Calculated properties

crystal  space group  theory  spin splitting between the valence band edges [eV]  conduction band edge splitting ΔEc between spin channels [eV]
BaVS3  Cc  r2SCAN  0.77  0.19
Li7Nb8O24  P1  r2SCAN  0.01  2.62
KCu2MoCl8  P-1  r²SCAN+U+rVV10  0.42  1.59
NaV3O7  C2  r²SCAN+U  2.08  0.53
ZnNiMnF6  P-31c  r²SCAN+U  1.50  0.37
Zn3Ni2Mn4O12  C2/c  r²SCAN+U  0.67  1.31
CsNaWF6  P-31c  r²SCAN+U  3.79  0.95
CoMn5O12  C2/m  r²SCAN+U+rVV10  0.14  0.08